Computed values

1. alpha-Al2O3, nitrogen-carbon pair (N(O)–C(Al)), charge +1, spin 1/2, about C1 symmetry, nucleus: O with 1 C at 1.31 Å and 2 Al at 2.02 to 2.21 Å, 2.3 Å from the atom with the most spin: PBEsol on HSE06 geometries (remark: this charge is never the stable one) isotropic ¹⁷O HFCC -1.53 MHz, ¹⁷O axial hyperfine parameter b with A∥ = a + 2b -6.46 MHz, nuclear quadrupole coupling constant of ¹⁷O -7.81 MHz, spin density integrated over the atom's Voronoi cell 0.035 electrons
2. gaseous MoF(OH), name: fluoro(hydroxo)molybdenum: PBE0-D3(BJ)//ωB97X-D3(BJ) (remark: not checked against measurements; a ground state's spin is unsure) adiabatic electron affinity Eea 0.95 eV, anion vertical detachment energy 1.62 eV
3. wurtzite Al0.67Sc0.33N with In on 4.17% of the cation sites, stress-free, one quasi-random Al30Sc16In2N48 cell, uniform polarization reversal through the layered hexagonal structure: HSE06 on r2SCAN+rVV10 geometries (remark: not checked against measurements) energy barrier to polarisation reversal, ΔEb 94.2 meV per formula unit
4. reaction Mo(CH2CHCH2)Cp(CO)2* → Mo(cyclo[CCHCHCHCH])(CH2CHCH2)(CO)2* + H* on Mo(110) precovered with 11.4 H per nm², 1.75 nm² cell: r2SCAN+rVV10//rev-vdW-DF2 (remark: the same calculation in rev-vdW-DF2 missed its lab check on clean surfaces' barriers) ETS − E(gas-phase reactant) -1.93 eV, ETS(covered) − ETS(clean), both relative to the gas phase 2.72 eV
5. single Co adatom on Ru(0001) with Sn in a quarter of its top layer: PBEsol (remark: not checked against measurements; the added element's arrangement is assumed) Ed (hopping, easiest direction) 0.861 eV
6. gaseous Ni(CO)2(py)⁻, doublet, anion of: dicarbonyl(pyridine)nickel: ωB97X-D3(BJ) q_Hirshfeld(Ni) -0.05 e, net Hirshfeld charge of each carbonyl (CO) ligand -0.19 e, Hirshfeld charge on the pyridine ligand -0.57 e, Ni Hirshfeld spin population 0.00, sum of the C and O Hirshfeld spin populations in each carbonyl ligand 0.04, Hirshfeld spin population on the pyridine ligand 0.92
7. Si2H6* on Si-terminated TaSi2(10-12): rev-vdW-DF2 (remark: an adsorbate has partly split) shortest Si–Ta bond length between adsorbate and surface 2.59 angstrom, nearest-neighbour distance from adsorbate Si to surface Si 2.45 angstrom, shortest H–Ta bond length between adsorbate and surface 1.94 angstrom, shortest H–Si bond length between adsorbate and surface 1.66 angstrom, length of the longest Si-H bond within the adsorbed species 1.76 angstrom, d(Si–Si) in the adsorbate 2.86 angstrom
8. one Cu atom on free-standing monolayer 1H-MoS2 with two neighbouring S vacancies in the upper face, where it lands from above: r2SCAN+rVV10 q_Bader(Cu) 0.10 e, Hirshfeld spin population of Cu, N↑ − N↓ 0.08 μ_B, net spin moment 1 μ_B, shortest Cu–Mo distance d_min 2.57 angstrom
9. amorphous indium gallium zinc oxide with an atomic ratio of In:Ga:Zn = 2:1:3, O vacancy (charge +1; the missing O was bonded to 2 In and 1 Zn; nearest metals In at 2.1 Å, In at 2.3 Å, Zn at 2.3 Å, In at 3.0 Å and In at 3.2 Å): HSE06 (remark: not checked against measurements; a learned potential made the glass) energy above the average of the two neighbouring charge states (positive values indicate a form that is never stable) 0.19 eV
10. gas-phase dissociative ionization e⁻ + MoO(Me-amd)2 → MoO(Me-amd)⁺ + Me-amd + 2 e⁻, Me-amd: N,N'-dimethylacetamidinato: r2SCAN-D4//ωB97X-D3(BJ) (remark: not checked against measurements) minimum energy thermochemically required for the reaction at 0 K 10.82 eV
11. orthorhombic-phase (100) HfO2 on top of a-Al2O3, O atom (bonded to 2 Al at 1.73 to 1.83 Å and 1 Hf at 2.15 Å; 0.6 Å into the amorphous Al2O3 from the interface) in a stack: HSE06 (remark: one small model of the interface) O IAO charge (ground state) -0.87 e
12. a-Si3N4 with an areal density of 4.3 per nm² for NH2 and 4.3 per nm² for NH, reaction N-H* + HfCp(NMe2)3 → N-Hf(C5H5)(NMe2)2* + HNMe2 (HfCp(NMe2)3 = (cyclopentadienyl)tris(dimethylamido)hafnium) at a full inhibitor layer of hexafluoroacetylacetone (enol) (bound by Hhfac + NH2* → C5HO2F6* + NH3; 1.7 per nm²), 1.16 nm² cell: r2SCAN+rVV10 (remark: an unconfirmed saddle; one patch of a glass that a learned potential made; the slab has a lower form) Bader charge of the reacting H atom at the transition state 0.43 e, Bader charge of the reacting Hf atom at the transition state 2.37 e